Simulation summary

RPBE//rev-vdW-DF2 gives MoOF₄(ads) → MoOF₃(ads) + F(ads) on Mo(110) at a CO precoverage of 10.7 nm⁻² (slab cell with a surface area of 1.12 nm²) (remark: any barrier to entering the layer is left out) an apparent activation energy relative to the gas-phase reactant of 1.44 eV.
rev-vdW-DF2 predicts that the reaction HCOOH* → HCO* + OH* on Rh(111) precovered with 1.9 acac per nm² (1.57 nm² cell, acac: acetylacetonate) (remark: this method missed its lab check on clean surfaces' barriers; any barrier to entering the layer is left out) has an apparent activation energy relative to the gas-phase reactant of -0.42 eV.
r2SCAN+rVV10//rev-vdW-DF2 gives the reaction Ir(MeCp)(cod)* → Ir(cyclo[C(CH2)CHCHCHCH])(cod)* + H* on Ir(211) precovered with 7.7 O per nm² (1.82 nm² cell, cod: 1,5-cyclooctadiene) (remark: the same calculation in rev-vdW-DF2 missed its lab check on clean surfaces' barriers) an apparent activation energy relative to the gas-phase reactant of -2.11 eV.
RPBE//rev-vdW-DF2 gives the reaction Al(CH3CH(CH2)CH3)2(acac)* → Al(CH3CH(CH2)CH3)2* + acac* on Al/Ru-terminated RuAl(110) (acac: acetylacetonate) (remark: the barrier may be too low, as DFT didn't follow the whole path; DFT didn't follow the whole path) an apparent activation energy relative to the gas-phase reactant of 1.53 eV.
RPBE//rev-vdW-DF2 gives the reaction CH3OH* → CH2OH* + H* on Ru(0001) precovered with 11.8 F per nm² (1.02 nm² cell) (remark: the barrier may be too high, as the path starts above the reactants' lowest state; any barrier to entering the layer is left out) an apparent activation energy relative to the gas-phase reactant of 1.14 eV.
rev-vdW-DF2 gives the splitting of surface-bound SiH₃Cl into adsorbed SiH₂Cl and one hydrogen adatom on the silicon-terminated (112) face of tetragonal WSi₂ precovered with 16.9 fluorine atoms per square nanometer (slab cell with a surface area of 1.24 nm²) (remark: this method missed its lab check on clean surfaces' barriers; the layer has a lower arrangement that the search missed; the barrier may be too high, as the path starts above the reactants' lowest state; the surface itself rearranges; the layer rearranges into a higher form than its reference, and a lower one may exist; may include a further rebuilding of the surface) an apparent activation energy relative to the gas-phase reactant of 2.17 eV.
rev-vdW-DF2 predicts that SiH₃N(CH₃)₂(ads) → SiH₂N(CH₃)₂(ads) + H(ads) on C54 TiSi₂(111) (Si termination, N(CH₃)₂ precoverage 3.7 nm⁻²) (slab cell with a surface area of 1.36 nm²) (remark: this method missed its lab check on clean surfaces' barriers; the layer rearranges into a higher form than its reference, and a lower one may exist; any barrier to entering the layer is left out) has an apparent activation energy relative to the gas-phase reactant of 0.10 eV.
r2SCAN+rVV10//rev-vdW-DF2 predicts that adsorbed SiH₃N(CH₃)₂ splitting into adsorbed N(CH₃)₂ and adsorbed SiH₃ on the Si-terminated (110) facet of Mo₃Si, precovered with 3.7 PF₃ nm⁻² (slab cell with a surface area of 1.35 nm²) (remark: the same calculation in rev-vdW-DF2 missed its lab check on clean surfaces' barriers) has an apparent activation energy relative to the gas-phase reactant of -0.09 eV and a transition-state energy relative to that on the clean surface, both referenced to the gas phase of 0.72 eV.
RPBE//rev-vdW-DF2 gives Si₂Cl₆* → 2 SiCl₃* on Si-terminated NbSi₂(10-12) with 3.9 nm⁻² of preadsorbed Si (slab cell with a surface area of 1.53 nm²) (remark: the search may have missed a lower arrangement of the layer; DFT didn't follow the whole path) an apparent activation energy relative to the gas-phase reactant of 1.13 eV.